Simulation summary

r2SCAN+rVV10 gives FeLa2C [No. 71] a bulk modulus of 45 GPa.

DFT-r2SCAN gives Si2BP [No. 122] a bulk modulus of 126 GPa.

DFT-r2SCAN predicts that tetragonal pentatungsten trisilicide has a bulk modulus of 288 GPa.

r2SCAN+rVV10 predicts that CH5NTeZn [No. 61] has a bulk modulus of 17 GPa.

DFT-r2SCAN gives AlGaRh4Sc2 [No. 123] a bulk modulus of 180 GPa.

DFT-r2SCAN predicts that Rh4MgSi6 [No. 121] has a bulk modulus of 167 GPa.

r2SCAN+rVV10 predicts that LaAuSe [P4/nmm] has a bulk modulus of 77 GPa.

DFT-r2SCAN predicts that Sc2Pt2O7 [No. 227] has a bulk modulus of 226 GPa.

r2SCAN+rVV10 gives PbNa2Br4 [No. 65] a bulk modulus of 16 GPa.

r2SCAN+rVV10 gives NbTiS4 [No. 12] a bulk modulus of 46 GPa.

DFT-r2SCAN predicts that lanthanum diphosphide [No. 14] has a bulk modulus of 74 GPa.

DFT-r2SCAN gives Ga3ZnCa [No. 107] a bulk modulus of 64 GPa.

r2SCAN+rVV10 predicts that chromium diselenide [No. 160] has a bulk modulus of 38 GPa.

DFT-r2SCAN gives Ni2YSi3 [No. 139] a bulk modulus of 141 GPa.

DFT-r2SCAN predicts that PdIrTi2 [No. 123] has a bulk modulus of 197 GPa.

DFT-r2SCAN predicts that BiAu4Pd3 [No. 139] has a bulk modulus of 138 GPa.